RhPt6Au (P4/mmm) by r²SCAN+SOC -> orbital magnetic moment of rhodium with spins along c -0.016 μ_B, orbital magnetic moment of gold with spins along c -0.003 μ_B, orbital magnetic moment of rhodium with spins along [110] 0.028 μ_B, orbital magnetic moment of gold with spins along [110] -0.002 μ_B